First-principles data

r2SCAN + SOC gives Cd2SeS (P-4m2) an undoped conductivity σ along lattice vector a divided by scattering time τ at 900 K of 0.0036 ×10¹⁸ per Ω m s and a σc/τ (undoped, 900 K) of 0.0036 ×10¹⁸ per Ω m s.

r²SCAN gives Y2Ni2Ga (No. 71) a resistivity ρa at T = 300 K of 18 micro-ohm cm, a b-axis resistivity at 300 K of 65 micro-ohm cm and a ρc(300 K) of 35 micro-ohm cm.

r2SCAN + SOC gives AgHgSbSe2 (No. 11) (remark: The undoped crystal's own electrons and holes change the coefficient by 10 μV/K or more up to 10¹⁸ per cm³ at 300 K, up to 10¹⁹ at 600 K and up to 10²⁰ at 900 K, and the second set's often at heavier doping and lower temperature too. Those values, of which some even have their sign reversed, hang on the gap, and on giving electrons and holes the same relaxation time. r2SCAN usually makes a gap too narrow. HSE06 gives these bands a gap of 0.33 eV) an intrinsic thermopower along the most conductive direction at 300 K of -393 μV K⁻¹, an intrinsic thermopower along the most conductive direction at 600 K of -279 μV K⁻¹, an intrinsic thermopower along the most conductive direction at 900 K of -203 μV K⁻¹, a Seebeck coefficient α without doping (second most conductive axis, T = 300 K) of 277 μV K⁻¹, a Seebeck coefficient α without doping (second most conductive axis, T = 600 K) of 197 μV K⁻¹ and a Seebeck coefficient α without doping (second most conductive axis, T = 900 K) of 168 μV K⁻¹.

r²SCAN gives ScZrTaO6 (P42nm) (remark: signs depend on the cell's orientation) an e15 component of the piezoelectric stress tensor of -0.11 C m⁻², an e31 component of the piezoelectric stress tensor of -0.19 C m⁻² and an e33 component of the piezoelectric stress tensor of -0.15 C m⁻².

r2SCAN + SOC gives conduction electrons in tetragonal scheelite bismuth vanadate a (S²σ/τ)_max at T = 300 K of 21 ×10¹⁰ W/(m K² s), a (S²σ/τ)_max at T = 600 K of 34 ×10¹⁰ W/(m K² s) and a (S²σ/τ)_max at T = 900 K of 40 ×10¹⁰ W/(m K² s).

r²SCAN predicts that Ba2HfTiO6 (No. 99) has a ΔE_hull of 2 meV per atom, a crystal binding energy relative to isolated atoms of 6.75 eV/atom, a crystallographic density Dx of 7.19 g/cc and an E_form (SOC) of -3.528 eV/atom.

r2SCAN + SOC gives holes in Mg3ZnO4 (Cmmm) a Seebeck coefficient (1e+18 cm⁻³ doping, 900 K) of 928 μV K⁻¹, a Seebeck coefficient (1e+19 cm⁻³ doping, 900 K) of 729 μV K⁻¹, a Seebeck coefficient (1e+20 cm⁻³ doping, 900 K) of 531 μV K⁻¹ and a Seebeck coefficient (1e+21 cm⁻³ doping, 900 K) of 332 μV K⁻¹.

r2SCAN+U gives MnSnGeO6 (No. 102) a per-axis rms displacement of Mn atoms from equilibrium at 298 K of 0.050 Å, a per-axis rms displacement of Sn atoms from equilibrium at 298 K of 0.052 Å, a per-axis rms displacement of Ge atoms from equilibrium at 298 K of 0.052 Å and a per-axis rms displacement of O atoms from equilibrium at 298 K of 0.068 Å.

r2SCAN+rVV10 gives LaGaSe2 (No. 6) a specific heat at constant volume at 298 K of 0.262 kJ/(kg K).

r2SCAN+U predicts that BiMnSbO6 (No. 163) (at T = 300 K) has a median mean free path (MFP) of heat-conducting phonons of 20 nm, a median phonon group velocity (heat-carrying modes) of 2.3 km/s and a median relaxation time τ of the heat carriers of 10 ps.

r2SCAN + SOC gives conduction electrons in ytterbium hexaboride (YbB6) (No. 221) (remark: The undoped crystal's own electrons and holes change the coefficient by 10 μV/K or more up to 10²¹ per cm³ at 300 K, up to 10²¹ at 600 K and up to 10²¹ at 900 K, and the second set's often at heavier doping and lower temperature too. Those values hang on the gap, and on giving electrons and holes the same relaxation time. r2SCAN usually makes a gap too narrow) a Seebeck coefficient (1e+18 cm⁻³ doping, 600 K) of -101 μV K⁻¹, a Seebeck coefficient (1e+19 cm⁻³ doping, 600 K) of -100 μV K⁻¹, a Seebeck coefficient (1e+20 cm⁻³ doping, 600 K) of -99 μV K⁻¹ and a Seebeck coefficient (1e+21 cm⁻³ doping, 600 K) of -87 μV K⁻¹.

r²SCAN gives CaCu3O4 (No. 223) (at T = 600 K) a median mean free path (MFP) of heat-conducting phonons of 18 nm, a median phonon group velocity (heat-carrying modes) of 3.6 km/s and a median relaxation time τ of the heat carriers of 5.0 ps.

r2SCAN+U gives WMoF6 (R-3) (at 300 K) a percentage ratio of third-order to harmonic forces under classical thermal sampling of 20, a four-phonon scattering as a percentage of all scattering of heat-carrying phonons of 14 and a percentage contribution of tunneling to thermal conductivity of 5.

r2SCAN+rVV10 predicts that ZnSnSbP (Cc) (at 600 K) has an a-axis lattice thermal conductivity of 5.9 W/m·K, a LTC along the b-axis of 5.8 W/m·K and a κL,c of 6.0 W/m·K.

r2SCAN + SOC predicts that conduction electrons in Y3AuO6 (No. 2) has a Seebeck coefficient (1e+18 cm⁻³ doping, 300 K) of -634 μV K⁻¹, a Seebeck coefficient (1e+19 cm⁻³ doping, 300 K) of -437 μV K⁻¹, a Seebeck coefficient (1e+20 cm⁻³ doping, 300 K) of -244 μV K⁻¹ and a Seebeck coefficient (1e+21 cm⁻³ doping, 300 K) of -79 μV K⁻¹.

HSE06 gives ZnO (P63mc) an ε∞ of 3.76, a n of 1.94, a birefringence magnitude of 0.008, a reflectance R (hν < Eg) of 0.102 and a high-frequency polarizability α∞ of 2.70 Å³ per formula unit. In experiments on ZnO (wurtzite, P63mc), the electronic permittivity is 4 and the refractive index is 2.029 (300 K, one of two principal indices). In experiments on ZnO (zincite, P63mc), the size of the birefringence is 0.016 (at 589 nm, natural crystal, 99.63% ZnO).